With SOGGA, we obtain for C3Cl6 (space group P-1) a CBM effective mass of 2.19 mₑ.
Calculations on Ca₃LaNP₂ (space group Immm) with PBEsol yield a CBM effective mass of 0.30 mₑ.
With r2SCAN, we obtain for Al₅GaP₅As (space group Pmm2) a CBM effective mass of 0.32 mₑ.
Calculations on PS₂ (space group C2/m) with rev-vdW-DF2 yield a CBM effective mass of 0.41 mₑ.